{"compound": "tetragonal BaCa3Mg2", "space_group": "No. 123", "method": "r2SCAN meta-GGA", "mean Bader basin volume (Ba) [Å³]": 46.8, "mean Bader basin volume (Ca) [Å³]": 27.6, "mean Bader basin volume (Mg) [Å³]": 51.2}
{"compound": "rhombohedral CoFe5(PO4)6", "space_group": "No. 146", "method": "r2SCAN+U", "mean Bader basin volume (Co) [Å³]": 7.7, "mean Bader basin volume (Fe) [Å³]": 7.9, "mean Bader basin volume (P) [Å³]": 2.8, "mean Bader basin volume (O) [Å³]": 14.9}
{"compound": "tetragonal LaPtCuGa2", "space_group": "No. 129", "method": "r2SCAN meta-GGA", "mean Bader basin volume (La) [Å³]": 21.6, "mean Bader basin volume (Pt) [Å³]": 25.4, "mean Bader basin volume (Cu) [Å³]": 16.7, "mean Bader basin volume (Ga) [Å³]": 15.8}
{"compound": "monoclinic Dy2CoSi2", "space_group": "No. 12", "method": "r2SCAN meta-GGA", "mean Bader basin volume (Dy) [Å³]": 17.2, "mean Bader basin volume (Co) [Å³]": 15.6, "mean Bader basin volume (Si) [Å³]": 21.7}
{"compound": "La2MnRh4Sb3", "space_group": "P-4m2", "method": "r2SCAN meta-GGA", "mean Bader basin volume (La) [Å³]": 22.1, "mean Bader basin volume (Mn) [Å³]": 13.8, "mean Bader basin volume (Rh) [Å³]": 21.4, "mean Bader basin volume (Sb) [Å³]": 22.2}
{"compound": "cubic ScHf6N8", "space_group": "No. 225", "method": "r2SCAN meta-GGA", "mean Bader basin volume (Sc) [Å³]": 7.9, "mean Bader basin volume (Hf) [Å³]": 10.9, "mean Bader basin volume (N) [Å³]": 13.4}
{"compound": "ZnSnP2", "space_group": "P-4m2", "method": "r2SCAN meta-GGA", "mean Bader basin volume (Zn) [Å³]": 14.7, "mean Bader basin volume (Sn) [Å³]": 22.0, "mean Bader basin volume (P) [Å³]": 26.8}
{"compound": "C8H14CdCl2N6O2", "space_group": "P-1", "method": "r2SCAN+rVV10", "mean Bader basin volume (Cd) [Å³]": 18.3, "mean Bader basin volume (C) [Å³]": 7.0, "mean Bader basin volume (O) [Å³]": 18.3, "mean Bader basin volume (N) [Å³]": 14.2, "mean Bader basin volume (H) [Å³]": 5.0, "mean Bader basin volume (Cl) [Å³]": 31.6}
{"compound": "cubic germanium monosulfide", "space_group": "No. 225", "method": "r2SCAN meta-GGA", "mean Bader basin volume (Ge) [Å³]": 16.4, "mean Bader basin volume (S) [Å³]": 22.9}
{"compound": "tetragonal Ba3Ir4Sn16", "space_group": "No. 139", "method": "r2SCAN meta-GGA", "mean Bader basin volume (Ba) [Å³]": 29.7, "mean Bader basin volume (Ir) [Å³]": 26.5, "mean Bader basin volume (Sn) [Å³]": 27.2}
{"compound": "monoclinic MgNiAu2O6", "space_group": "No. 15", "method": "r2SCAN+U", "mean Bader basin volume (Mg) [Å³]": 4.8, "mean Bader basin volume (Ni) [Å³]": 8.7, "mean Bader basin volume (Au) [Å³]": 16.1, "mean Bader basin volume (O) [Å³]": 11.8}
{"compound": "tetragonal Mg4Ag5Sn", "space_group": "No. 123", "method": "r2SCAN meta-GGA", "mean Bader basin volume (Mg) [Å³]": 6.3, "mean Bader basin volume (Ag) [Å³]": 27.7, "mean Bader basin volume (Sn) [Å³]": 23.5}
{"compound": "orthorhombic MoZn3", "space_group": "No. 65", "method": "r2SCAN meta-GGA", "mean Bader basin volume (Mo) [Å³]": 16.6, "mean Bader basin volume (Zn) [Å³]": 13.7}
{"compound": "Co2NiP", "space_group": "I-4", "method": "r2SCAN meta-GGA", "mean Bader basin volume (Co) [Å³]": 10.1, "mean Bader basin volume (Ni) [Å³]": 10.4, "mean Bader basin volume (P) [Å³]": 12.2}
{"compound": "triclinic OsBr5Cl", "space_group": "No. 2", "method": "r2SCAN+rVV10", "mean Bader basin volume (Os) [Å³]": 15.2, "mean Bader basin volume (Br) [Å³]": 31.4, "mean Bader basin volume (Cl) [Å³]": 28.6}
{"compound": "α-cristobalite aluminum phosphate", "method": "r2SCAN meta-GGA", "mean Bader basin volume (Al) [Å³]": 3.5, "mean Bader basin volume (P) [Å³]": 2.7, "mean Bader basin volume (O) [Å³]": 19.3}
{"compound": "Y6VBi2", "space_group": "P-62m", "method": "r2SCAN+rVV10", "mean Bader basin volume (Y) [Å³]": 21.4, "mean Bader basin volume (V) [Å³]": 43.0, "mean Bader basin volume (Bi) [Å³]": 45.1}
{"compound": "orthorhombic LiY6Al5", "space_group": "No. 65", "method": "r2SCAN meta-GGA", "mean Bader basin volume (Li) [Å³]": 3.9, "mean Bader basin volume (Y) [Å³]": 18.8, "mean Bader basin volume (Al) [Å³]": 33.5}
{"compound": "tetragonal K2NaPuF8", "space_group": "No. 139", "method": "r2SCAN+U", "mean Bader basin volume (K) [Å³]": 18.1, "mean Bader basin volume (Na) [Å³]": 8.9, "mean Bader basin volume (Pu) [Å³]": 13.9, "mean Bader basin volume (F) [Å³]": 15.1}
{"compound": "hexagonal Sr2Au7Zn12", "space_group": "No. 174", "method": "r2SCAN meta-GGA", "mean Bader basin volume (Sr) [Å³]": 18.5, "mean Bader basin volume (Au) [Å³]": 24.3, "mean Bader basin volume (Zn) [Å³]": 14.2}
{"compound": "tetragonal Zn4Al5", "space_group": "No. 139", "method": "r2SCAN meta-GGA", "mean Bader basin volume (Zn) [Å³]": 16.2, "mean Bader basin volume (Al) [Å³]": 14.7}
{"compound": "HfCuZn2", "space_group": "F-43m", "method": "r2SCAN meta-GGA", "mean Bader basin volume (Hf) [Å³]": 14.2, "mean Bader basin volume (Cu) [Å³]": 15.6, "mean Bader basin volume (Zn) [Å³]": 14.9}
{"compound": "monoclinic WO2IBr", "space_group": "No. 9", "method": "r2SCAN+rVV10", "mean Bader basin volume (W) [Å³]": 10.6, "mean Bader basin volume (O) [Å³]": 14.1, "mean Bader basin volume (I) [Å³]": 41.8, "mean Bader basin volume (Br) [Å³]": 35.7}
{"compound": "monoclinic copper selenate", "space_group": "No. 11", "method": "r2SCAN meta-GGA", "mean Bader basin volume (Cu) [Å³]": 9.2, "mean Bader basin volume (Se) [Å³]": 8.4, "mean Bader basin volume (O) [Å³]": 13.9}
{"compound": "tetragonal BaZn2Sn2", "space_group": "No. 139", "method": "r2SCAN meta-GGA", "mean Bader basin volume (Ba) [Å³]": 28.1, "mean Bader basin volume (Zn) [Å³]": 19.8, "mean Bader basin volume (Sn) [Å³]": 31.1}
{"compound": "orthorhombic NbCoAu", "space_group": "No. 63", "method": "r2SCAN meta-GGA", "mean Bader basin volume (Nb) [Å³]": 13.8, "mean Bader basin volume (Co) [Å³]": 12.8, "mean Bader basin volume (Au) [Å³]": 19.5}
{"compound": "monoclinic K2LiBS3", "space_group": "No. 5", "method": "r2SCAN meta-GGA", "mean Bader basin volume (K) [Å³]": 22.7, "mean Bader basin volume (Li) [Å³]": 3.5, "mean Bader basin volume (B) [Å³]": 4.9, "mean Bader basin volume (S) [Å³]": 37.6}
{"compound": "tetragonal BaAu2O2", "space_group": "No. 141", "method": "r2SCAN meta-GGA", "mean Bader basin volume (Ba) [Å³]": 24.4, "mean Bader basin volume (Au) [Å³]": 22.8, "mean Bader basin volume (O) [Å³]": 12.9}
{"compound": "Li2Ga7", "space_group": "Cm", "method": "r2SCAN meta-GGA", "mean Bader basin volume (Li) [Å³]": 4.0, "mean Bader basin volume (Ga) [Å³]": 23.1}
{"compound": "Hf2Rh5Al", "space_group": "Pbam", "method": "r2SCAN meta-GGA", "mean Bader basin volume (Hf) [Å³]": 11.8, "mean Bader basin volume (Rh) [Å³]": 18.2, "mean Bader basin volume (Al) [Å³]": 6.1}
{"compound": "hexagonal YTc2", "space_group": "No. 194", "method": "r2SCAN meta-GGA", "mean Bader basin volume (Y) [Å³]": 14.4, "mean Bader basin volume (Tc) [Å³]": 20.3}
{"compound": "tetragonal Ca2Pd4AuAs3", "space_group": "No. 115", "method": "r2SCAN meta-GGA", "mean Bader basin volume (Ca) [Å³]": 14.0, "mean Bader basin volume (Pd) [Å³]": 20.1, "mean Bader basin volume (Au) [Å³]": 22.2, "mean Bader basin volume (As) [Å³]": 20.6}